Simulation summary

Compound & Symmetry & Case & experiment & Functional & Static dielectric constant ε$_0$ \\
\hline
shcherbinaite (vanadium pentoxide) & - & -1.5% (100) biaxial strain & unstrained V2O5 (Pmmn): static permittivity 13.84 & GGA-PBEsol & 18.7 \\
AlSiCN & P3m1 & - & - & GGA-PBEsol & 10.0 \\